B3LYP-D4/C-PCM gives the first transition state in the aqueous cleavage of the Si-O bond of Si(OSiH3)2(SiH3)-OSiH3 (a cluster model of silicon's native oxide) by H3PO4 (3 further explicit waters, etchant at 1 mol/L, associative path; at this point: Si-O forms) a Si-O distance (bond to the leaving group) of 1.703 Å, a magnitude of the imaginary frequency of 68 cm-1, a Si-O distance (forming bond) of 2.157 Å and an angle between the forming bond and the bond to the leaving group of 179 degrees. PBE0-D3(BJ)/SMD//B3LYP-D4 gives HF2⁻-mediated cleavage of the Si-O bond of Si(OH)3-OH in water (with 4 extra explicit water molecules and 1 M etchant, via an associative route) (remark: this method missed its lab check; the change with temperature is unreliable) a log10 of the Eyring rate per bond in s⁻¹ (80 °C, 1 mol/L of etchant) of 3.7. HSE06 on r2SCAN geometries predicts that a Zn atom (with a share of the trapped electrons; neighbours O at 2.00, 2.01 and 2.13 Å; nearest metal Ga at 2.45 Å; 1.63 Å from the defect) at an O vacancy (charge 0; the missing O was bonded to 2 In, 1 Ga and 1 Zn; nearest metals Zn at 1.6 Å, Ga at 1.7 Å, In at 2.4 Å, In at 2.6 Å and In at 3.5 Å) in amorphous In-Ga-Zn oxide (In:Ga:Zn = 2:3:1) (remark: such values missed their lab check; a learned potential made the glass) has a quadrupole coupling C_Q of ⁶⁷Zn of 23.4 MHz and a field-gradient asymmetry η of 0.60. RPBE-D3//r2SCAN+rVV10 predicts that NH2 adsorbed on hydroxylated α-Al2O3(1-102), with 4.1 terminal OH and 4.1 bridging OH per nm² (coverage 0.82 per nm², intact) (remark: not checked against measurements) has an adsorption energy (negative if bound) of -1.57 eV. rev-vdW-DF2 gives an adlayer of CH3O on Rh(100) (1.16 nm² cell) a work function (8.6 per nm²) of 3.54 eV, a mean Bader charge per adsorbate (8.6 per nm²) of -0.45 e, a work function (10.3 per nm²) of 3.42 eV and a mean Bader charge per adsorbate (10.3 per nm²) of -0.44 e. r2SCAN predicts that a complex of a substitutional boron impurity at the gallium site and a substitutional iron impurity at the gallium site (BGa–FeGa) in wurtzite gallium nitride in P6_3mc (charge 0, C1 symmetry, local vibrational mode: the 4th highest of 7, mostly of atoms other than the defect's B, in a phonon gap) has a share of the mode's kinetic energy (on an N 1.65 Å from the defect's B) of 0.37, a share of the mode's kinetic energy (on an N 1.66 Å from the defect's B) of 0.23, a share of the mode's kinetic energy (on an N 1.67 Å from the defect's B) of 0.11, a share of the mode's kinetic energy (on an N 1.68 Å from the defect's B) of 0.10 and a share of the mode's kinetic energy (on a nearby Fe) of 0.02. optB88-vdW//rev-vdW-DF2 predicts that the dissociation of adsorbed NiCl2 into adsorbed NiCl and Cl on N(CH3)2-precovered Ni/Si-terminated NiSi(111) (3.5 N(CH3)2/nm²) (supercell area of 1.16 nm²) (remark: this method puts whole depositions too far uphill; the layer rearranges into a higher form than its reference, and a lower one may exist; it may split as it lands) has a reaction energy (each species adsorbed separately) of -0.88 eV. r2SCAN predicts that an O atom (bonded to 2 In, 1 Ga and 1 Zn; 3.72 Å from the defect) at interstitial H (charge +1; as a hydroxyl; nearest metals Ga at 2.4 Å, Zn at 2.5 Å, In at 2.9 Å, Zn at 3.0 Å and Ga at 3.3 Å) in amorphous InGaZnO4 (cooled at 3 K/ps) (remark: not checked against measurements; a learned potential made the glass; without the cell's charged background, about 0.2 eV higher per unit of positive charge; with the core hole its sign may differ) has an initial-state O 1s binding-energy shift (relative to its element's mean in the defect-free film) of -0.01 eV and an initial-state O 1s binding-energy shift (relative to the same atom without the defect) of -0.15 eV. optB88-vdW//rev-vdW-DF2 gives the reaction SiH3CH3* → CH3* + SiH3* on Co/Si-terminated CoSi(100) precovered with 8.5 Cl per nm² (1.17 nm² cell) (remark: the same calculation in rev-vdW-DF2 missed its lab check on clean surfaces' barriers; the saddle has no imaginary mode on a rigid slab; the layer rearranges into a higher form than its reference, and a lower one may exist; it binds differently on the clean surface; the clean surface's value is doubtful) an energy of the transition state less that on the clean surface, both relative to the gas of 3.17 eV. r2SCAN on HSE06 geometries predicts that a complex of a substitutional carbon impurity at the nitrogen site and a substitutional magnesium impurity at the boron site (CN–MgB) in zincblende boron nitride (charge +1, spin 1/2, about C1 symmetry, nucleus: N with 3 B at 1.52 to 1.53 Å and 1 Mg at 1.93 Å, with the most spin) (remark: probably depends on the cell's size) has a quadrupole coupling eQVzz/h of ¹⁴N of -0.55 MHz and a net spin on the atom (in its Voronoi cell) of 0.271 electrons. HSE06-D3(BJ)//r2SCAN+rVV10 gives the etch step (*Ge)2GeBr2 + HBr(g) → (*Ge)GeBr3 + *GeH (HBr breaking the Ge-Ge back bond; once the site has reacted with 1 HBr) on slab of Ge(111) whose top-layer atoms are each capped with one H (cell area 1.25 nm²) (remark: r2SCAN+rVV10 missed its lab check on barriers) an activation barrier (from the adsorbed state) of 1.84 eV, a transition-state energy (relative to the separated reactants) of 1.51 eV and a reverse barrier of 1.61 eV. rev-vdW-DF2//r2SCAN+rVV10 gives the reaction BCl3 → BCl2* + Cl* (dissociative adsorption) on adsorbate-free Ta(110) (1.23 nm² supercell) (remark: r2SCAN+rVV10 missed its lab check on barriers) an activation barrier (from the adsorbed state) of 0.08 eV, a transition-state energy (relative to the separated reactants) of -2.10 eV and a reverse barrier of 1.27 eV. binary-encounter-Bethe (BEB) theory on G0W0 levels//ωB97X-D3(BJ) predicts that gaseous SiF4 (name: silicon tetrafluoride) (remark: not checked against measurements) has a total electron-impact ionization cross section at 500 eV of 4.05 Å² and a total electron-impact ionization cross section at 1000 eV of 2.59 Å². HSE06 on r2SCAN geometries predicts that a Zn atom (bonded to 4 O at 1.92 to 2.00 Å) (the lower in coupling of 2 such) in amorphous In-Ga-Zn-O (In:Ga:Zn = 1:3:6) (quenched, defect-free, sample ID 6) (remark: such values missed their lab check; a learned potential made the glass) has a quadrupole coupling C_Q of ⁶⁷Zn of -16.6 MHz. r2SCAN-D4/SMD//B3LYP-D4 predicts that the attack of HF2⁻(aq) that breaks the Zr–O bond of ZrF3-OSi(OH)3 (a cluster representing zirconium silicate) (3 additional explicit waters, etchant concentration 1 mol/L, via initial coordination of the entering group to the metal) (remark: this method missed its lab check; the change with temperature is unreliable; the metal has fewer neighbors than in many solids, so may react far more easily than its film; the metal may hold too few waters; ωB97M-V's barriers on metals are below measured ones; forms with a further bridge, which can be much lower, were left out) has a log10 of the Eyring rate per bond in s⁻¹ (80 °C, 1 mol/L of etchant) of 7.2. r2SCAN+rVV10 on rescaled rev-vdW-DF2 geometries predicts that a single Mg_Si defect 0.4 Å beneath the Si-terminated ZrSi2(021) surface (c < a < b setting) (remark: the same calculation in rev-vdW-DF2 missed its lab check on pure metals) has a substitution energy (Mg taken from solid Mg, Si returned to solid Si) of 0.51 eV and a segregation energy (from the like site 5.3 Å deep, negative if this site is favored) of -0.78 eV.